Within WC, Mn substituting for Pt (site 1 of 2) in Ba6Pt2PdAu in R3 (1 in 6) (remark: doubtful: it includes the strain energy of another functional's geometry) is found to have a substitution energy of 3.69 eV. Within BEEF-vdW, Pd substituting for Ni in TiRh2Ni in P4/mmm (1 in 8) is found to have a substitution energy of 0.08 eV. Within DFT-LDA, a substitutional Ge impurity at the Si site (Ge$_\text{Si}$) (next to 2 C) in CSi$_{4}$ in I4$_{1}$/amd (1/40 substitution) (remark: doubtful: it includes the strain energy of another functional's geometry) is found to have a substitution energy of 0.48 eV. Within HSE06 hybrid DFT, a substitutional P impurity at the S site (P$_\text{S}$) in Li$_{2}$PbS$_{2}$Se$_{2}$Sn in C2 (1/8 substitution) is found to have a substitution energy of 2.56 eV. Li substituting for Cu in AuCu3 in P63/mmc (1 in 18) was studied in N12 (remark: doubtful: it includes the strain energy of another functional's geometry), where its substitution energy equals -0.38 eV. A substitutional O impurity at the C site (O$_\text{C}$) (next to 6 Nb) in C$_{2}$N$_{4}$Nb$_{5}$Ti in P1 (1/8 substitution) was studied in r2SCAN+D3(BJ)-ATM (remark: doubtful: it includes the strain energy of another functional's geometry), where its substitution energy equals -2.76 eV. Within HSE06 hybrid DFT, a substitutional N impurity at the S site (N$_\text{S}$) (site 2 of 3) in NbS$_{3}$Te$_{3}$W$_{2}$ in Cm (1/9 substitution) (remark: doubtful: it includes the strain energy of another functional's geometry) is found to have a substitution energy of 1.72 eV. Within r2SCAN meta-GGA, a substitutional Ti impurity at the Hg site (Ti$_\text{Hg}$) in tiemannite (HgSe) (1/16 substitution) is found to have a substitution energy of -1.41 eV. A substitutional I impurity at the At site (I$_\text{At}$) in At$_{2}$Pb in C2/m (1/24 substitution) was studied in HSE06 hybrid DFT (remark: doubtful: it includes the strain energy of another functional's geometry), where its substitution energy equals 0.24 eV. A substitutional Zn impurity at the Mg site (Zn$_\text{Mg}$) in GeMg$_{2}$SiSr$_{2}$ in P4mm (1/8 substitution) was studied in r2SCAN+SOC (remark: doubtful: it includes the strain energy of another functional's geometry), where its substitution energy equals 0.35 eV. A substitutional Si impurity at the C site (Si$_\text{C}$) (next to 6 Zr) in C$_{2}$HfZr$_{3}$ in P$\bar{3}$m1 (1/12 substitution) was studied in SG4 (remark: doubtful: it includes the strain energy of another functional's geometry), where its substitution energy equals 1.83 eV. Within HSE06+D3(BJ), a substitutional Se impurity at the Te site (Se$_\text{Te}$) in BeTe in R$\bar{3}$m (1/26 substitution) (remark: doubtful: it includes the strain energy of another functional's geometry) is found to have a substitution energy of -0.88 eV. Within r2SCAN+SOC, a substitutional Ga impurity at the Zn site (Ga$_\text{Zn}$) in CLaZn in C2/m (1/8 substitution) (remark: doubtful: it includes the strain energy of another functional's geometry) is found to have a substitution energy of -0.74 eV. Within r2SCAN+rVV10, a substitutional Mn impurity at the Cr site (Mn$_\text{Cr}$) in Al$_{2}$CrCu in P4/mmm (1/8 substitution) is found to have a substitution energy of -0.52 eV. A substitutional Cl impurity at the O site (Cl$_\text{O}$) in Cs$_{2}$IrKO$_{6}$ in Fm$\bar{3}$m (1/24 substitution) was studied in r2SCAN meta-GGA (remark: doubtful: the cells may be in different spin or electronic states, so their differences needn't come from the stated change), where its substitution energy equals -0.88 eV. A substitutional Pd impurity at the Ni site (Pd$_\text{Ni}$) in GeNi$_{2}$Sr in P6$_{3}$/mmc (1/16 substitution) was studied in TM (remark: doubtful: it includes the strain energy of another functional's geometry), where its substitution energy equals -0.32 eV. Within MACE-MPA-0 (machine-learned potential), a substitutional Pb impurity at the In site (Pb$_\text{In}$) in AgInMg$_{2}$Te$_{4}$ in I$\bar{4}$2m (1/5 substitution) is found to have a substitution energy of 0.67 eV. A substitutional Y impurity at the Sc site (Y$_\text{Sc}$) (site 1 of 2) in InO$_{6}$Sc$_{3}$ in R$\bar{3}$ (1/12 substitution) was studied in MACE-MPA-0 (machine-learned potential), where its substitution energy equals 0.43 eV. A substitutional Mn impurity at the Ru site (Mn$_\text{Ru}$) (site 1 of 2) in Cu$_{3}$O$_{6}$Ru in R$\bar{3}$ (1/4 substitution) was studied in r2SCAN meta-GGA, where its substitution energy equals -2.02 eV. A substitutional Se impurity at the Sb site (Se$_\text{Sb}$) (site 1 of 3) in Al$_{6}$AsP$_{2}$Sb$_{3}$ in P3m1 (1/12 substitution) was studied in r2SCAN meta-GGA (remark: doubtful), where its substitution energy equals -0.45 eV. Mg substituting for Bi in SrBi2O6 in P-31m (1 in 6) was studied in HSE06 hybrid DFT, where its substitution energy equals 1.83 eV. Within DFT (PBEsol), a substitutional S impurity at the C site (S$_\text{C}$) in AlCV$_{2}$ MAX phase (1/8 substitution) is found to have a substitution energy of 1.27 eV. A substitutional Ca impurity at the Sr site (Ca$_\text{Sr}$) in PdSn$_{3}$Sr in I4mm (1/5 substitution) was studied in HSE06 hybrid DFT (remark: doubtful: it includes the strain energy of another functional's geometry), where its substitution energy equals 0.50 eV. Within r2SCAN+SOC, a substitutional Pb impurity at the Al site (Pb$_\text{Al}$) (next to 6 Al, 2 Pt and 6 Rh) in Al$_{6}$PtRh$_{5}$ in C2/m (1/18 substitution) is found to have a substitution energy of 3.91 eV.